r²SCAN+rVV10 predicts that a C atom (in C2H6Ga; bonded to 3 H and Ga; one of 2 alike) of the adsorbed product of the step O-H* + GaMe3 → O-GaMe2* + CH4 on Si(100)-(2×1), with one OH and one H on each dimer, and every OH on the same side of the row (coverage 0.85 per nm²) (remark: the surface is metastable, as it has a lower form; the product may have lower forms) has a carbon–hydrogen bond length of 1.09 angstrom, a carbon–gallium bond length of 1.94 angstrom and a vertical distance above the highest heavy atom of the adsorbate-free surface of 1.7 angstrom.
r²SCAN+rVV10 predicts that a C atom (in C5HF6O2; bonded to H and 2 C, and to Si of the surface) of reacted hexafluoroacetylacetone (enol) (split into C5HF6O2 (on N and Si) and H (on N)) on bare β-Si3N4(0001) (coverage 0.67 per nm²) (remark: the surface is metastable, as it has a lower form; other products may be lower) has a carbon–hydrogen bond length of 1.09 angstrom, a shortest C–C bond of 1.56 angstrom, a largest bonded C–C distance of 1.62 angstrom, a C–Si(surf) bond length of 1.90 angstrom and a vertical distance above the highest heavy atom of the adsorbate-free surface of 1.1 angstrom.